Ga3B3As2N4 (space group Cm, No. 8) was studied in PBEsol, where its mean nearest-neighbour distance of N equals 1.597 angstrom and its mean nearest-neighbour distance of As equals 2.108 angstrom.
Within PBE, In2GaAlAsN3 (space group Pm, No. 6) is found to have a mean nearest-neighbour distance of N of 1.948 angstrom and a mean nearest-neighbour distance of As of 2.396 angstrom.